First-principles data

Q: What does AMSET without the carriers' screening of phonons (r²SCAN's bands fitted to HSE06's, with spin-orbit coupling) give for CdSb2 [I4122, No. 98] (temperature: 600, bands: hse06, carriers: electrons, doping: 19)?
A: The rate at which polar phonons scatter electrons in the pure crystal at 600 K is 42.7 per ps and the Seebeck coefficient with 10¹⁹ electrons per cm³ at 600 K by AMSET is -197 μV/K.

Q: What does HSE give for AgInTe2 [Pna21]?
A: The calculated least direct gap is 1.07 eV.
Measurements on AgInTe2 (I-42d) find a smallest direct gap of 1.12 eV (300 K, absorption).